Simulation summary

Zr impurity in the (111) Σ7 twist grain boundary of FCC Cu, lowest-energy site, one solute atom per 1.16 nm²; r²SCAN; distance between the zirconium solute and its closest copper neighbor: 2.45 Å; Bader charge of the Zr solute: 1.58 e; Voronoi cell volume of the Zr solute: 14.0 Å3